r2SCAN+rVV10 predicts that C<sub>20</sub>H<sub>16</sub>N<sub>6</sub>O<sub>8</sub>S<sub>2</sub> in P-1 has a mean Bader charge (C) of 0.33 e, a mean Bader charge (H) of 0.28 e, a mean Bader charge (O) of -0.89 e, a mean Bader charge (N) of -0.78 e and a mean Bader charge (S) of 0.36 e.

hybrid DFT (HSE06) gives Rb2LiPS4 in P-1 a computed band gap of 4.1 eV.

DFT (r2SCAN) gives BaSrPd4 in F-43m a unscreened plasma energy of free electrons of 2.38 eV, a lowest plasmon of 7.92 eV, a sunlight absorbed by an opaque piece of 49 %, a daylight through a 10 nm film of 22 % and a mean interband ε2 from 800 to 2500 nm of 21.

r2SCAN+U shifted to the HSE06 gap predicts that Cs<sub>3</sub>Mo<sub>4</sub>O<sub>4</sub>(PO<sub>4</sub>)<sub>3</sub> in P1 has a refractive index at 589 nm (at 47° from b) of 1.60, a refractive index at 589 nm (at 30° from a) of 1.69 and a refractive index at 589 nm (at 44° from b) of 1.74.